DFT results

When PdIrBaO6 in P312 (-2.4% (0001) biaxial strain, out-of-plane dimension fixed) is calculated with DFT-r2SCAN, the average nearest-neighbor distance is 2.002 angstrom, the shortest Pd nearest-neighbour distance is 1.975 angstrom and the longest Pd bond length in the first coordination shell is 1.975 angstrom. When Al3Fe2 in I4/mmm is calculated with LDA+SOC, the density of states within about 0.4 eV of the Fermi energy is 0.936 states/eV per atom and the maximum atom-resolved spin moment is 0.008 Bohr magnetons.